With r2SCAN with HSE06 band edges, we obtain for a vacant oxygen site (Va<sub>O</sub>) in TiZn<sub>2</sub>O<sub>4</sub> (P4<sub>3</sub>22, no. 95) (8d site (0.02, 0.26, 0.25), growth conditions most favorable to the defect) (remark: further charges may be stable) a formation energy with the Fermi level at midgap of -0.03 eV.
With DFT-HSE06, we obtain for tin substituting for aluminum (Sn<sub>Al</sub>) in Al<sub>7</sub>BN<sub>8</sub> (Cm, no. 8) (Wyckoff position 4b at (0.34, 0.24, 0.17)) a (0/+) defect level above the top of the valence band of 3.82 eV, a (0/+) defect level below the bottom of the conduction band of 1.23 eV, a (-/0) defect level above the top of the valence band of 3.90 eV and a (-/0) defect level below the bottom of the conduction band of 1.16 eV.
With DFT-r2SCAN, we obtain for a dilute Mn solute in hexagonal MoP (remark: it replaces Mo) a solution energy at the solubility limit of 0.65 eV, a volume change of -1.3 Å³ per solute atom and a solute magnetic moment of 2.9 Bohr magnetons.
With r2SCAN+rVV10, we obtain for the (01-111) face of PtSe (R-3m, no. 166) (terminated by Se (out of PtSe), with PtSe, PtSe, Pt (out of PtSe) and PtSe beneath) an electron work function of 5.32 eV.
With DFT-r2SCAN, we obtain for a random alloy of Ti<sub>0.5</sub>Sc<sub>0.5</sub>Au<sub>4</sub> (I4/m, no. 87) a cell volume per atom of 17.3 A^3/atom.
With r2SCAN with HSE06 band edges, we obtain for antisite selenium on the sulfur sublattice (Se<sub>S</sub>) in Ca<sub>3</sub>SeS<sub>2</sub> (P-3m1, no. 164) (optimal growth conditions for forming the defect) a formation energy with the Fermi level at midgap of 0.08 eV.
Calculations on Cr on Mg's site in Mg3HgS4 (P-43m) with r2SCAN with HSE06 band edges (remark: further charges may be stable) yield a free-to-bound emission linewidth at 300 K (hole capture in charge state 0) of 0.41 eV.
With DFT-HSE06, we obtain for the (101) surface of RbReO4 (I41/a) (ending in Rb over O, from the bulk band edges) an ionization energy of 7.62 eV.
Calculations on P on S's site in RbYS2 (R-3m) with r2SCAN+rVV10 with HSE06 band edges yield a (-/0) defect level above the top of the valence band of 1.35 eV and a (-/0) defect level below the bottom of the conduction band of 1.91 eV.
With DFT-HSE06, we obtain for the (001) face of monazite LaPO<sub>4</sub> (terminated by half a layer of O, with La beneath, from the bulk band edges) an ionization energy of 8.50 eV.
Calculations on the (010) face of MgCo<sub>2</sub>P<sub>2</sub>O<sub>8</sub> (P2<sub>1</sub>/c, no. 14) (terminated by half a layer of Mg, with O beneath, from the bulk band edges) with r2SCAN+U yield a conduction band minimum below the vacuum level of 2.81 eV.
With DFT-HSE06, we obtain for AcTlI (R-3m, no. 166) a calculated band gap of the monolayer of 0.80 eV.